{"formula": "reaction Co(acac)3* → Co(CH3C(O)CHC(CH2)O)(acac)2* + H* on Co/Si-terminated CoSi(100) precovered with 10.2 H per nm²", "case": "1.56 nm² cell, acac: acetylacetonate", "xc": "RPBE//rev-vdW-DF2", "remark": "the reactant is unbound in this method, so this means little", "activation energy from the adsorbed reactant [eV]": 3.48}
{"formula": "the reaction NH3* → NH2* + H* on Ir(211) precovered with 1.6 acac per nm²", "case": "1.82 nm² cell, acac: acetylacetonate", "xc": "r²SCAN+rVV10//rev-vdW-DF2", "remark": "the same calculation in rev-vdW-DF2 missed its lab check on clean surfaces' barriers; the layer rearranges into a lower form than its reference; the layer has a lower arrangement that the search missed; counts from the reactant's rearranged layer; the search may have missed a lower arrangement of the layer", "activation energy from the adsorbed reactant [eV]": 1.16}
{"formula": "reaction Hf(CH3)Cp2* → HfCp2* + CH3* on Hf/N-terminated HfN(100)", "xc": "rev-vdW-DF2", "remark": "this method missed its lab check; the saddle has no imaginary mode on a rigid slab", "activation energy from the adsorbed reactant [eV]": 0.49}
{"formula": "the reaction ZrCp2* → Zr(Cp)* + (Cp)* on Al-terminated D023-ZrAl3(110)", "xc": "RPBE//rev-vdW-DF2", "remark": "the saddle is mainly another motion than the bond's breaking", "activation energy from the adsorbed reactant [eV]": 0.04}
{"formula": "the reaction N2H4* → 2 NH2* on Rh(111) precovered with 11.9 F per nm²", "case": "1.01 nm² cell", "xc": "RPBE//rev-vdW-DF2", "activation energy from the adsorbed reactant [eV]": 2.30, "change in apparent activation energy relative to the clean surface, both measured from the gas phase [eV]": 0.67}
{"formula": "reaction Ni(CH2CHCH2)(Cp)* → Ni(CH2CHCH)(Cp)* + H* on Al-terminated NiAl(100)", "xc": "rev-vdW-DF2", "remark": "this method missed its lab check; the barrier may be too low, as DFT didn't follow the whole path", "activation energy from the adsorbed reactant [eV]": 0.78, "apparent activation energy relative to the gas-phase reactant [eV]": -2.91}
{"formula": "the reaction N2* → 2 N* on Al/Cu-terminated θ-CuAl2(101)", "xc": "optB88-vdW//rev-vdW-DF2", "remark": "the same calculation in rev-vdW-DF2 missed its lab check", "activation energy from the adsorbed reactant [eV]": 0.25, "apparent activation energy relative to the gas-phase reactant [eV]": 0.13}
{"formula": "reaction Ru(EtCp)(dmpd)* → Ru(CH3C(CH)CHC(CH2)CH3)(EtCp)* + H* on Ru(10-15) precovered with 5.9 O per nm²", "case": "1.69 nm² cell, dmpd: 2,4-dimethylpentadienyl", "xc": "rev-vdW-DF2", "remark": "this method missed its lab check on clean surfaces' barriers; the layer rearranges into a higher form than its reference, and a lower one may exist; the search may have missed a lower arrangement of the layer", "activation energy from the adsorbed reactant [eV]": 0.50, "apparent activation energy relative to the gas-phase reactant [eV]": -2.62, "change in apparent activation energy relative to the clean surface, both measured from the gas phase [eV]": 1.18}
{"formula": "elementary step Al(N(CH₃)₂)2F* → Al(N(CH₃)₂)2* + F* over the Al–Ru-terminated (110) surface of RuAl", "xc": "RPBE//rev-vdW-DF2", "remark": "the top lies below the separated reactants or products", "activation energy from the adsorbed reactant [eV]": 1.05, "apparent activation energy relative to the gas-phase reactant [eV]": -0.14}
{"formula": "the reaction MoF5* → MoF4* + F* on Mo(110) precovered with 7.1 CH3 per nm²", "case": "1.12 nm² cell", "xc": "r²SCAN+rVV10//rev-vdW-DF2", "remark": "the same calculation in rev-vdW-DF2 missed its lab check on clean surfaces' barriers; the layer rearranges into a higher form than its reference, and a lower one may exist; the barrier may be too high, as the path starts above the reactants' lowest state", "activation energy from the adsorbed reactant [eV]": 0.57}
{"formula": "decomposition of SiHCl₃* to SiCl₃* + H* over Ni/Si-terminated NiSi(111) in the presence of coadsorbed CH₂CHCH₂ (1.7 nm⁻²)", "case": "simulation cell of 1.16 nm² in the surface plane", "xc": "rev-vdW-DF2", "remark": "this method missed its lab check on clean surfaces' barriers", "activation energy from the adsorbed reactant [eV]": 0.17, "change in apparent activation energy relative to the clean surface, both measured from the gas phase [eV]": -0.16}
{"formula": "SiHI* dissociation to SiI* + H* on the CoSi₂(110) surface exposing both Co and Si", "xc": "r²SCAN+rVV10//rev-vdW-DF2", "remark": "the same calculation in rev-vdW-DF2 missed its lab check", "activation energy from the adsorbed reactant [eV]": 0.19}
{"formula": "the reaction MoF6* → MoF5* + F* on Mo/Si-terminated tetragonal MoSi2(110)", "xc": "rev-vdW-DF2", "remark": "this method missed its lab check; DFT didn't follow the whole path", "activation energy from the adsorbed reactant [eV]": 0.18, "apparent activation energy relative to the gas-phase reactant [eV]": -1.76}
{"formula": "surface step AlH₃(N(CH₃)₃)* → AlH₂(N(CH₃)₃)* + H* on the Al-terminated Ni₂Al₃(101̄1) surface", "xc": "RPBE//rev-vdW-DF2", "activation energy from the adsorbed reactant [eV]": 0.41, "apparent activation energy relative to the gas-phase reactant [eV]": -0.89}
{"formula": "reaction Al(Me-amd)(C2H5)* → Al(C2H5)* + Me-amd* on Al/Cu-terminated η2-CuAl(001) (axes b < c < a)", "case": "Me-amd: N,N'-dimethylacetamidinate", "xc": "r²SCAN+rVV10//rev-vdW-DF2", "remark": "the same calculation in rev-vdW-DF2 missed its lab check", "activation energy from the adsorbed reactant [eV]": 1.14}